DFT results

With RPBE on rescaled r2SCAN geometries, we obtain for a free-standing 1.08 nm thick (0001) film of Os [P63/mmc] (5 atomic layers, with 7.7 F atoms/nm² adsorbed in an ordered layer on the top face) (remark: not checked against measurements) a fluorine adsorption energy ΔE_ads per adatom (referenced to ½ F2, negative if favorable, without zero-point correction) of -2.69 eV.
With r2SCAN meta-GGA, we obtain for a free-standing 0.71 nm thick (111) film of Au [Fm-3m] (3 atomic layers, with 6.8 F atoms/nm² adsorbed in an ordered layer on the top face) (remark: not checked against measurements) a fluorine adsorption energy ΔE_ads per adatom (referenced to ½ F2, negative if favorable, without zero-point correction) of -1.79 eV.